HSEsol run on BaCa4Cd intermetallic [P4/mmm, #123] (remark: without LO-TO splitting) finished: highest zone-center phonon = 168 cm⁻¹
LDA run on InTi4C2Se [P-6m2, #187] finished: theoretical band gap = 0.00 eV
GFN1-xTB (tight binding) run on GeBi2SeTe3 [R3m, #160] finished: volume = 27.3 Å³ per atom
PET-MAD-S 1.6 (machine-learned potential) run on Ta3Nb5 [P4/mmm] (remark: without LO-TO splitting) finished: highest zone-center phonon = 180 cm⁻¹
PBEsol run on Ru2Rh intermetallic [I4/mmm, #139] finished: resistivity times mean free path, ρλ (in the basal plane) = 4.045 10⁻¹⁶ Ω m², resistivity times mean free path, ρλ (along c) = 6.886 10⁻¹⁶ Ω m²
r2SCAN run on lanthanum copper nickel antimonide La2CuNiSb2 [P-6m2, #187] finished: volume = 24.4 Å³ per atom
r2SCAN run on ZnHg2CdS3Se [Pm, #6] finished: theoretical band gap = 0.55 eV
r2SCAN run on RuNa2O2Cl4 [I4/mmm, #139] (remark: doubtful) finished: electron effective mass = 2.67 electron masses
PBEsol run on cadmium mercury selenide Cd2HgSe3 [Cc, #9] (remark: without LO-TO splitting) finished: highest zone-center phonon = 189 cm⁻¹
MACE-MPA-0 (machine-learned potential) run on CuMnCo2Sc2Ge4 [C222, #21] finished: formation energy = -0.44 eV per atom
PET-OMAD-S (machine-learned potential) run on BiKSTe [R3m, #160] finished: elastic constant C44 = 19.54 GPa, Poisson's ratio (Hill average) = 0.253, longitudinal speed of sound in a polycrystal = 3.158 km/s, transverse speed of sound in a polycrystal = 1.815 km/s, elastic Debye temperature = 190.8 K
r2SCAN run on LaNi [R-3m] finished: density of states within about 0.2 eV of the Fermi level = 1.148 states/eV per atom, mean Fermi velocity = 2.638 10⁵ m/s